DFT results

Q: What does r2SCAN+rVV10 give for tetragonal (P42/nmc) HfO2 with Dy on 12.5% of the cation sites and compensating vacancies on 3.12% of the O sites (stress-free, one quasi-random Hf28Dy4O62 cell) (remark: the tetragonal cell is distorted, and is tetragonal only on average)?
A: The mass per unit volume is 10.300 g/cm^3.

Q: What does GGA-PBEsol give for randomly placed interstitial H atoms in W (Im-3m) (12.0 per 100 lattice sites)?
A: The mass per unit volume is 19.2 g/cm^3 and the relative volume difference from the pristine crystal with the same number of sites (uncertain by 0.5 percentage points or more) is 2.2 %.

Task: estimate the r2SCAN+rVV10 result for P42/nmc tetragonal HfO2:(Nb,N), Nb on 3.12% of cation sites, N on 1.56% of anion sites (0 GPa, Hf31NbO63N quasirandom supercell, single configuration).
Answer: mass per unit volume 10.464 g/cm^3 and effective polar optical phonon frequency 149 cm-1

Task: estimate the rev-vdW-DF2 result for solid Co(C8H7F3NO2)2 (C8H7F3NO2 has SMILES Cc1nc(C=C([O-])C(F)(F)F)oc1C) (P21/c molecular crystal with 4 formula units in the primitive unit cell).
Answer: dens. 1.703 g/cm^3 and cell edge length parallel to the unique axis 11.475 Å

Task: estimate the r2SCAN+rVV10 result for tetragonal (P42/nmc) Hf0.5Zr0.5O2 with Sn on 37.5% of the cation sites (stress-free, one quasi-random Sn12Hf10Zr10O64 cell) (remark: the tetragonal cell is distorted, and is tetragonal only on average).
Answer: mass per unit volume 7.789 g/cm^3

Q: What does GGA-PBEsol give for randomly placed Al vacancies in copper dialuminide (I4/mcm, no. 140) (Al-site fraction 4%, overall site fraction 2.9/100)?
A: The mass per unit volume is 4.45 g/cm^3 and the relative volume difference from the pristine crystal with the same number of sites (uncertain by 0.5 percentage points or more) is -1.0 %.

Task: estimate the r2SCAN+rVV10 result for tetragonal (P42/nmc) HfO2 with N on 1.56% of the anion sites and F on 1.56% of the anion sites (stress-free, Hf32O62NF cell).
Answer: mass per unit volume 10.576 g/cm^3 and effective polar optical phonon frequency 114 cm-1

Task: estimate the r2SCAN+rVV10 result for HfO2 (polar orthorhombic, Pca2_1) co-doped with Gd on 6.25% and Ti on 3.12% of cation sites, with charge-compensating vacancies on 1.56% of the O sublattice (0 GPa, Hf29Gd2TiO63 quasirandom supercell, single configuration).
Answer: mass per unit volume 10.136 g/cm^3 and effective polar optical phonon frequency 295 cm-1

Task: estimate the r2SCAN+rVV10 result for Mg and Si co-doped wurtzite AlN (8.33% and 8.33% of cation sites, respectively) ((0001) film, +3% biaxial strain, one Al40Mg4Si4N48 SQS).
Answer: mass per unit volume 3.127 g/cm^3, effective polar-mode frequency perpendicular to the c-axis 611 cm-1 and effective polar phonon frequency along the c axis 577 cm-1

Task: estimate the r2SCAN+rVV10 result for ZrO2 in the monoclinic P21/c phase with cation-site fractions of 6.25% La and 3.12% Ce and a compensating O-site vacancy fraction of 1.56% (0 GPa, Zr29La2CeO63 quasirandom supercell, single configuration).
Answer: mass per unit volume 5.916 g/cm^3 and effective polar optical phonon frequency 327 cm-1

Q: What does rev-vdW-DF2 give for solid Zr(C13H15)(C7H7) (C13H15 has SMILES CC(C)(C)[c-]1ccc2ccccc21, C7H7 has SMILES C1=CC=C[CH-]C=C1) (P21/c molecular crystal with 4 formula units in the primitive unit cell)?
A: The dens. is 1.492 g/cm^3 and the cell edge length parallel to the unique axis is 11.282 Å.

Task: estimate the GGA-PBEsol result for randomly placed Ti atoms on Ta sites in ditantalum nitride (P-3m1, no. 164) (Ta-site fraction 5%, overall site fraction 3.0/100).
Answer: mass per unit volume 15.3 g/cm^3 and relative volume difference from the pristine crystal with the same number of sites (uncertain by 0.5 percentage points or more) -0.5 %

Task: estimate the rev-vdW-DF2 result for solid Zn2(C8H18NO)2(Et)2 (C8H18NO has SMILES CC(CC(C)(C)[O-])N(C)C) (P-1 phase, molecular solid, 1 formula unit in each primitive cell).
Answer: dens. 1.325 g/cm^3 and frequency of the lowest optical mode at the Γ point 33 cm-1

Q: What does GGA-PBEsol give for randomly placed Si vacancies in cobalt monosilicide (P213, no. 198) (starting from ferromagnetic order, with defects on 6% of silicon positions, or 3.1 out of 100 sites in the crystal)?
A: The mass per unit volume is 6.79 g/cm^3 and the relative volume difference from the pristine crystal with the same number of sites (uncertain by 0.5 percentage points or more) is -1.1 %.

Task: estimate the GGA-PBEsol result for antisite disorder in niobium trialuminide (I4/mmm, no. 139) (D0_22 phase, LRO parameter η = 0.00, 1 = fully ordered, 0 = fully disordered) (remark: a cell changed shape, which a film might not allow).
Answer: mass per unit volume 4.41 g/cm^3 and relative volume difference from the pristine crystal with the same number of sites (uncertain by 0.5 percentage points or more) 4.3 %

Q: What does PBEsol on rescaled r2SCAN cells give for non-crystalline WN (non-spin-polarized) (remark: not checked against measurements; a learned potential made the glass)?
A: The specific mass is 14.17 g/cm^3.

Q: What does r2SCAN+rVV10 give for Mg and Zr co-doped wurtzite AlN (16.7% and 16.7% of cation sites, respectively) ((0001) film, 0% biaxial strain, one Al32Mg8Zr8N48 SQS)?
A: The mass per unit volume is 3.709 g/cm^3, the effective polar-mode frequency perpendicular to the c-axis is 600 cm-1 and the effective polar phonon frequency along the c axis is 489 cm-1.

Task: estimate the r2SCAN+rVV10 result for Ba-doped monoclinic ZrO2 (P21/c) with Ba on 3.12% of cation sites and charge-compensating vacancies on 1.56% of O sites (in-plane lattice fixed to the polar phase's (001) plane at 0% biaxial strain, most stable orientation of this phase, one Zr31BaO63 special quasirandom structure).
Answer: mass per unit volume 5.888 g/cm^3 and effective polar optical phonon frequency 341 cm-1

Task: estimate the r2SCAN+rVV10 result for Ba-doped monoclinic Hf0.5Zr0.5O2 (P21/c) with Ba on 3.12% of cation sites and charge-compensating vacancies on 1.56% of O sites (in-plane lattice fixed to the polar phase's (111) plane at +2% biaxial strain, most stable orientation of this phase, one Zr16Hf15BaO63 special quasirandom structure).
Answer: mass per unit volume 8.094 g/cm^3 and effective polar optical phonon frequency 334 cm-1

Q: What does r2SCAN+rVV10 give for tetragonal (P42/nmc) ZrO2 with La on 6.25% of the cation sites and compensating vacancies on 1.56% of the O sites (clamped to the polar phase's (001) plane at -1% biaxial strain, in its own lowest orientation, one quasi-random Zr30La2O63 cell)?
A: The mass per unit volume is 6.147 g/cm^3 and the effective polar optical phonon frequency is 212 cm-1.

Task: estimate the r2SCAN+rVV10 result for monoclinic (P21/c) ZrO2 with N on 1.56% of the anion sites and F on 1.56% of the anion sites (stress-free, Zr32O62NF cell).
Answer: mass per unit volume 5.820 g/cm^3 and effective polar optical phonon frequency 351 cm-1

Q: What does r2SCAN+rVV10 give for silver-doped tetragonal ZrO2 (space group P42/nmc) with Ag on 6.25% of its cation sites and compensating vacancies on 4.69% of its O sites (0 GPa, Zr30Ag2O61 quasirandom supercell, single configuration)?
A: The mass per unit volume is 6.058 g/cm^3 and the effective polar optical phonon frequency is 191 cm-1.

Q: What does r2SCAN+rVV10 give for Ge-substituted ZrO2 with the tetragonal P42/nmc structure and an Ge cation fraction of 25% (0 GPa, Zr24Ge8O64 quasirandom supercell, single configuration) (remark: the tetragonal cell is distorted, and is tetragonal only on average)?
A: The mass per unit volume is 5.934 g/cm^3 and the effective polar optical phonon frequency is 259 cm-1.

Q: What does r2SCAN+rVV10 give for monoclinic (P21/c) ZrO2 with Mg on 9.38% of the cation sites and compensating vacancies on 4.69% of the O sites (stress-free, one quasi-random Zr29Mg3O61 cell)?
A: The mass per unit volume is 5.502 g/cm^3 and the effective polar optical phonon frequency is 347 cm-1.